crystal & case & functional & remark & O 1s binding energy shift in the initial-state approximation, relative to the O mean in the pristine film [eV] & initial-state ΔBE(O 1s) vs. the same atom without the defect [eV] \\
\hline
amorphous oxide of In and Ga in the atomic ratio 2:1 & O atom (bonded to 4 In; 3.81 Å from the defect) at an O vacancy (charge 0; the missing O was bonded to 2 In and 1 Ga; nearest metals Ga at 1.6 Å, In at 2.0 Å, In at 2.6 Å, In at 3.1 Å and In at 3.4 Å) & r2SCAN meta-GGA & not checked against measurements; a learned potential made the glass; with the core hole its sign may differ & 0.03 & -0.03 \\
amorphous oxide of Ga and Zn in the atomic ratio 2:1 & O atom (bonded to 3 Ga; 3.03 Å from the defect) at interstitial H (charge -1; as H on metal; nearest metals Ga at 1.6 Å, Zn at 2.5 Å, Zn at 3.0 Å, Zn at 3.1 Å and Zn at 3.2 Å) & r2SCAN meta-GGA & not checked against measurements; a learned potential made the glass; usually not the lowest form at this charge; without the cell's charged background, about 0.2 eV higher per unit of positive charge; with the core hole its sign may differ & -0.19 & -0.49 \\
amorphous InGaZnO4 & O atom (bonded to 2 In and 2 Zn; 2.99 Å from the defect) at an O vacancy with one H 4.1 Å away (charge -1; as H on metal; the missing O was bonded to 2 Ga and 1 Zn; the metals nearest to the vacant site are In at 2.0 Å, In at 2.1 Å, In at 2.4 Å, Ga at 2.8 Å and Ga at 3.5 Å) & r2SCAN meta-GGA & not checked against measurements; a learned potential made the glass; it may ionize in a larger cell; metals trap two of the electrons, and in HSE06 such forms are almost never as stable as charge +1; without the cell's charged background, about 0.2 eV higher per unit of positive charge; with the core hole its sign may differ & 0.08 & -0.03 \\
amorphous multicomponent oxide with In, Ga and Zn cations in a mole ratio of 2:3:1 & O atom (bonded to 1 In and 2 Ga; 3.55 Å from the defect) at interstitial H (charge +1; as a hydroxyl; nearest metals Ga at 2.4 Å, Ga at 2.5 Å, Ga at 3.2 Å, Ga at 3.2 Å and In at 3.5 Å) & r2SCAN meta-GGA & not checked against measurements; a learned potential made the glass; includes a lasting rearrangement of the glass; without the cell's charged background, about 0.2 eV higher per unit of positive charge; with the core hole its sign may differ & 0.46 & 0.12 \\
amorphous oxide of Ga and Zn in the atomic ratio 1:1 & O atom (bonded to 3 Ga; to 2 Ga without the defect; 2.78 Å from the defect) at an O vacancy holding one H (charge -1; as H on metal; the missing O was bonded to 2 Ga and 1 Zn; nearest metals Zn at 1.7 Å, Ga at 1.7 Å, Ga at 2.1 Å, Zn at 3.4 Å and Ga at 3.5 Å) & r2SCAN meta-GGA & not checked against measurements; a learned potential made the glass; metals trap two of the electrons; without the cell's charged background, about 0.2 eV higher per unit of positive charge; with the core hole its sign may differ & -0.24 & 0.28 \\
amorphous multicomponent oxide with In, Ga and Zn cations in a mole ratio of 1:4:1 & O atom (bonded to 3 Ga and 1 Zn; 2.31 Å from the defect) at an O vacancy holding one H (charge +1; as H on metal; the missing O was bonded to 1 In, 1 Ga and 2 Zn; nearest metals Zn at 1.9 Å, Zn at 1.9 Å, In at 2.2 Å, Ga at 2.5 Å and Ga at 3.6 Å) & r2SCAN meta-GGA & not checked against measurements; a learned potential made the glass; without the cell's charged background, about 0.2 eV higher per unit of positive charge; with the core hole its sign may differ & 0.79 & 0.39 \\
amorphous Ga-Zn oxide (Ga:Zn = 1:5) & O atom (bonded to 5 Zn; 3.65 Å from the defect) at interstitial H (charge +1; as a hydroxyl; nearest metals Ga at 2.5 Å, Zn at 2.6 Å, Zn at 2.9 Å, Zn at 2.9 Å and Zn at 3.0 Å) & r2SCAN meta-GGA & not checked against measurements; a learned potential made the glass; without the cell's charged background, about 0.2 eV higher per unit of positive charge; with the core hole its sign may differ & 0.03 & 0.30 \\
amorphous Ga2O3 & O atom (bonded to 3 Ga; 3.97 Å from the defect) at an O vacancy (charge +2; the missing O was bonded to 4 Ga; nearest metals Ga at 2.1 Å, Ga at 2.2 Å, Ga at 2.3 Å, Ga at 2.5 Å and Ga at 3.4 Å) & r2SCAN meta-GGA & not checked against measurements; a learned potential made the glass; without the cell's charged background, about 0.2 eV higher per unit of positive charge; with the core hole its sign may differ & 0.38 & 0.50 \\